The recoil ejection of AlO from the surface of initially bare Al(111), then modified (added O: 21.8 per nm²) (kick along the outward normal to the group AlO as a whole with ligands that it shared with its neighbours, which has 4 Al-Al, 3 Al-O and 2 O-Al bonds to the surface and whose Al lies 0.66 Å below the highest atom, 0.83 nm² cell at 0 K) was studied in r2SCAN molecular dynamics (remark: not checked against measurements), where its outward kinetic energy left to the AlO once it has escaped (estimated after a recoil of 15.28 eV) equals 1.00 eV and its outward kinetic energy left to the AlO once it has escaped (estimated after a recoil of 19.18 eV) equals 5.33 eV.
Within LAK on r2SCAN geometries, an In atom (bonded to 6 O; 3.24 Å from the defect) at two interstitial H from a split H2 (charge 0; as one H on metal and a hydroxyl; the metals nearest to either H are In at 1.7 Å, In at 2.7 Å, In at 2.8 Å, In at 2.9 Å and In at 3.2 Å) in amorphous In2O3 (remark: such values missed their lab check, which had only other elements; a learned potential made the glass; includes a lasting rearrangement of the glass) is found to have a quadrupole coupling C_Q of ¹¹⁵In of -279 MHz.
Within binary-encounter-Bethe (BEB) theory on G0W0 levels//ωB97X-D3(BJ), gaseous BiPh (name: phenylbismuth) (remark: not checked against measurements) is found to have an electron energy at the peak of the ionization cross section of 63 eV.
Within HSE06-D3(BJ)//r2SCAN+rVV10, the reaction AlMe3 → AlMe2* + Me* (dissociative adsorption) on SiO2(0001) (α-quartz, bare, siloxane termination) (1.44 nm² cell) (remark: one edge is a state of the slab's back) is found to have a calculated gap of the thin slab with its surface states (before the step) of 7.71 eV, a highest occupied level of the slab (before the step, relative to vacuum) of -9.71 eV and a lowest unoccupied level of the slab (before the step, relative to vacuum) of -2.00 eV.
Within r2SCAN+rVV10 on rev-vdW-DF2 geometries, an ordered monolayer of the aminosilane C10H17NSi (O-H* + R-SiMe2(NMe2) → O-SiMe2R* + HNMe2, R = phenyl) on 4H-SiC(0001), with one OH on each top Si atom (2.44 molecules per nm², 1 per cell) (remark: not checked against measurements; on the hexagonally stacked one of this polytype's two terraces) is found to have a reaction energy per molecule (from the uncoated surface and the gas, negative if favourable) of -0.08 eV.
Within B2GP-PLYP-D3(BJ)//ωB97X-D3(BJ), the gas-phase dissociative electron attachment e⁻ + Nb(iPr)F4 → NbF4⁻ + iPr (remark: not checked against measurements) is found to have a thermochemical threshold energy at 0 K of 0.58 eV.
Within HSE06, a complex of F substituting for O and F substituting for O in bixbyite yttrium oxide (charge -1, spin 1/2, about C1 symmetry, nucleus: Y with 6 O at 2.25 to 2.37 Å, 3.67 Å from the atom with the most spin) (remark: hardly checked against measurements for such a metal; the orbital term is left out, and may be large; the isotropic part lacks core polarization) is found to have an isotropic ⁸⁹Y hyperfine coupling a of -19.3 MHz and an axial ⁸⁹Y hyperfine coupling b (A∥ = a + 2b) of -2.89 MHz.
A Ga atom (bonded to 4 O; to 5 O without the defect; 2.26 Å from the defect) at interstitial H (charge -1; as a hydroxyl; nearest metals Ga at 2.3 Å, In at 2.4 Å, In at 2.5 Å, In at 2.7 Å and In at 2.8 Å) in amorphous InGaO_x (In/Ga = 2/1) was studied in HSE06 on r2SCAN geometries (remark: such values missed their lab check; a learned potential made the glass; it may ionize in a larger cell; metals trap two of the electrons, and in HSE06 such forms are almost never as stable as charge +1), where its quadrupole coupling C_Q of ⁷¹Ga equals 9.8 MHz.